Simulation summary

Zn2TiO4 (space group P4322), interstitial H | HSE | transition level above valence band (+1/0): 3.62 eV | transition level below conduction band (+1/0): 0.54 eV
triclinic Sr3Ga4O9 (space group P-1, No. 2), interstitial Ga | HSE | transition level above valence band (+3/+1): 2.57 eV | transition level below conduction band (+3/+1): 2.12 eV
monoclinic dicalcium hexaborate (Ca2B6O11) (space group P2_1/c, No. 14), O-site C, 4e (0.11, 0.64, 0.03) | HSE (remark: further charges may be stable) | transition level above valence band (0/-1): 3.53 eV | transition level below conduction band (0/-1): 3.99 eV | transition level above valence band (-1/-2): 5.15 eV | transition level below conduction band (-1/-2): 2.37 eV
δ′-SrSiO3 (space group P21/c), Al on Si's site, site 4e at 0.16 0.09 0.41 | r2SCAN with HSE06 band edges | transition level above valence band (+1/0): 1.01 eV | transition level below conduction band (+1/0): 5.50 eV | transition level above valence band (0/-1): 1.26 eV | transition level below conduction band (0/-1): 5.25 eV
monoclinic AgInSeS (space group Cc, No. 9), Se-site N | r2SCAN+rVV10 with HSE06 band edges | transition level above valence band (0/-1): 0.48 eV | transition level below conduction band (0/-1): 0.74 eV
monoclinic zinc oxysulfate (Zn3O(SO4)2) (space group P2_1/m, No. 11), O vacancy defect, 2e (0.98, 0.25, 0.51) | r2SCAN with HSE06 band edges (remark: further charges may be stable) | transition level above valence band (+2/0): 1.80 eV | transition level below conduction band (+2/0): 3.81 eV
alpha-quartz silicon dioxide (space group P3_221, No. 154), complex formed by O-site S and an O vacancy defect | HSE (remark: S_O–v_O(+2) has rearranged away from the named sites; S_O–v_O(+2) may not be converged) | transition level above valence band (+2/0): 2.67 eV | transition level below conduction band (+2/0): 5.11 eV
Ruddlesden–Popper Ba3Sn2O7, Ba-site La, 4e (0, 0, 0.19) | HSE | transition level above valence band (+1/0): 3.52 eV | transition level below conduction band (+1/0): 0.02 eV
Ag14Mg2Te9 (space group P-1), Mg vacancy | r2SCAN+rVV10 with HSE06 band edges | transition level above valence band (0/-1): 0.01 eV | transition level below conduction band (0/-1): 0.64 eV | transition level above valence band (-1/-2): 0.04 eV | transition level below conduction band (-1/-2): 0.61 eV
rhombohedral CdIn4As4Se (space group R3m, No. 160), As-site O, Wyckoff position 3a (0, 0, 0.05) | HSE | transition level above valence band (+1/0): 0.43 eV | transition level below conduction band (+1/0): 0.00 eV
cubic Cd3BeS4 (space group P-43m, No. 215), Be-site Al | HSE | transition level above valence band (+1/0): 2.72 eV | transition level below conduction band (+1/0): 0.04 eV
Sr2Ge3O8 (space group C2/m), V on Ge's site, site 4h at 0 0.26 0.5 | HSE | transition level above valence band (+1/0): 1.61 eV | transition level below conduction band (+1/0): 3.05 eV | transition level above valence band (0/-1): 3.32 eV | transition level below conduction band (0/-1): 1.35 eV
monoclinic hafnia, complex formed by a Hf vacancy defect and an O vacancy defect | PBE0 (remark: v_Hf–v_O(-4) may not be converged) | transition level above valence band (-3/-4): 6.02 eV
orthorhombic strontium hexafluorozirconate (SrZrF6) (space group Cmme, No. 67), F vacancy defect, crystallographic site 16o, (x, y, z) = (0.19, 0.13, 0.74) | HSE | transition level above valence band (+1/0): 7.47 eV | transition level below conduction band (+1/0): 1.25 eV | transition level above valence band (0/-1): 7.49 eV | transition level below conduction band (0/-1): 1.23 eV
wurtzstannite copper zinc tin sulfide, S-site F, Wyckoff position 2a (0, 0.32, 0.87) | r2SCAN with HSE06 band edges (remark: further charges may be stable) | transition level above valence band (+1/-1): 0.76 eV | transition level below conduction band (+1/-1): 0.46 eV
cubic boron nitride (BN) (space group F-43m, No. 216), complex formed by B-site Be and B-site Be | PBE0 (remark: a level of Be_B–Be_B(0) may be missing) | transition level above valence band (0/-1): 0.54 eV